Computed values

Formula & Space group & System & measured & Functional & Remark & Result \\
\hline
Hf$_{2}$CoN$_{2}$ & I4/mmm & - & - & r²SCAN-L & doubtful & highest spin magnetic moment among all atomic sites 0.834 μB \\
Mn3B7O13Br & F-43c & spins 120° order & - & r²SCAN & - & highest spin magnetic moment among all atomic sites 4.173 μB; E − E(FM start) 0.237 meV per Mn atom \\
Rh$_{2}$Ni$_{3}$ & Immm & +0.75% equibiaxial strain in (001) & - & GGA-PBEsol & doubtful & highest spin magnetic moment among all atomic sites 0.118 μB \\
ScAgCu$_{2}$F$_{8}$ & I-4 & +1.2% equibiaxial strain in (001) & - & r²SCAN+D3(BJ)-ATM & - & highest spin magnetic moment among all atomic sites 0.765 μB; E$_{strain}$ 1.735 meV/atom; half-trace of the in-plane stress tensor (compression negative) 1.934 GPa \\
TiV$_{2}$MoO$_{6}$ & R3 & - & - & MS-PBEl & doubtful & highest spin magnetic moment among all atomic sites 1.719 μB \\
Cs3TiF6 & I4/mmm & - & - & LDA & - & highest spin magnetic moment among all atomic sites 0.778 μB \\
Gd$_{4}$PdO$_{7}$ & C2/m & - & - & HSE & - & highest spin magnetic moment among all atomic sites 6.844 μB \\
MnZnGa4O8 & F-43m & +1% biaxial strain in the (111) plane & - & HSE & - & highest spin magnetic moment among all atomic sites 4.531 μB \\
rutile VO2 & P42/mnm & +3.38% shear strain between [110] and [001] & - & HSE12s & doubtful: the cells may be in different spin or electronic states, so their differences needn't come from the stated change & highest spin magnetic moment among all atomic sites 0.909 μB \\
Sr3LaRuZnO8 & Amm2 & -1.6% biaxial strain in the (100) plane & - & GGA-PBEsol & - & highest spin magnetic moment among all atomic sites 1.398 μB; E$_{strain}$ 5.169 meV/atom; half-trace of the in-plane stress tensor (compression negative) -3.712 GPa \\
Mg$_{7}$MnO$_{8}$ & P4/mmm & uniaxial [110] strain of +0.5% & - & GGA-PBEsol & - & highest spin magnetic moment among all atomic sites 4.371 μB; E$_{strain}$ 0.174 meV/atom; longitudinal stress in uniaxial tension (+) or compression (−) 1.424 GPa \\
SnMn2F6 & P-31m & - & - & HLE17 & - & highest spin magnetic moment among all atomic sites 4.708 μB \\
La2FeAlO6 & P4/mmm & - & - & r²SCAN & - & highest spin magnetic moment among all atomic sites 4.017 μB \\
PdF2-type NiF2 & Pa-3 & spins tetrahedral & NiF2 (tetragonal, P42/mnm): ordered moment 2 μB (for Ni, 23 K) & GGA-PBEsol & - & highest spin magnetic moment among all atomic sites 1.615 μB; ΔE with respect to the FM-start solution -42.54 meV per Ni atom \\
Cd3MnS3Se & Amm2 & - & - & TASK & - & highest spin magnetic moment among all atomic sites 4.443 μB \\
BaNiO₂ & P3₁21 & magnetic configuration: parallel & - & HSE & - & highest spin magnetic moment among all atomic sites 1.671 μB \\